Calculated properties

HISS + transition-state theory with r2SCAN prefactors gives a substitutional fluorine impurity (F_O) in an amorphous oxide of In and Ga in the atomic ratio 1:1 (averaged across sites) (remark: a learned potential made the glass; not checked against measurements; a lower hop is often missed; one hop doesn't show how mobile it is) a log10 ν for the lowest-barrier F move to another site, ν in s⁻¹, q = +1, at 100 °C of -5.1, a log10 ν for the lowest-barrier F move to another site, ν in s⁻¹, q = +1, at 250 °C of 0.0 and a log10 ν for the lowest-barrier F move to another site, ν in s⁻¹, q = +1, at 400 °C of 2.9.
r2SCAN+rVV10//rev-vdW-DF2 predicts that NbF5/Si-terminated NbSi2(10-12) with an Nb precoverage of 16.9 nm⁻² (supercell area of 1.53 nm²) (remark: the same calculation in rev-vdW-DF2 missed its lab check on clean surfaces; the surface itself rearranges; an adsorbed state may be short-lived; it may split as it lands; the layer has a lower arrangement that the search missed; the layer is metastable) has an energy of adsorption (negative = exothermic) of -5.85 eV.
r2SCAN meta-GGA gives hexagonal InN (P63mc) in which Sn substitutes for 1.39% of the In (dopant concentration 4.5×10²⁰ cm⁻³) (neutral dopants in a periodic supercell, undoped r2SCAN lattice parameters, without SOC) (remark: not checked against measurements) an energy shift of the top of the valence band on doping, with the cores of the host atoms lined up of -0.024 eV, a spectral weight retained by the valence band edge of 99 % and a Sn character of the VBM of 0.1 %.
r2SCAN meta-GGA gives interstitial O paired with F sitting off-centre in the Co vacancy in Co [Fm-3m] (108-site cell, pair separation 2.43 Å, no common host neighbours, F with 4 and O with 5 Co neighbours) a local magnetic moment on F of 0.10 μB and a local magnetic moment on O of 0.19 μB.